DFT results

| crystal | case | method | remark | log10(k_Eyring/s⁻¹) per bond at 160 °C in pure water |
|---|---|---|---|---|
| the aqueous cleavage of the Si-O bond of Si(CH2NH2)(OH)2-OSiH3 (a cluster model of a low-k film or a silane's monolayer) by water | 3 further explicit waters, in pure water, associative path | r2SCAN-D4/SMD//B3LYP-D4 | this method missed its lab check; the change with temperature is unreliable | 5.4 |